KDyO2 (R-3m): theory against experiment

Lattice constant a: calculated: GGA-PBEsol 3.44 Å | lab: 3.47 Å (α-NaFeO2 type, X-ray powder diffraction)
Lattice constant c: calculated: GGA-PBEsol 18.46 Å | lab: 18.57 Å (α-NaFeO2 type, X-ray powder diffraction)
Density: calculated: GGA-PBEsol 6.149 g/cm³; r²SCAN 6.07 g/cm³; HSE 6.04 g/cm³; optB86b-vdW 6.09 g/cm³ | lab: 6.01 g/cm³ (α-NaFeO2 type, X-ray density); 5.95 g/cm³ (α-NaFeO2 type, powder, directly measured, not X-ray density)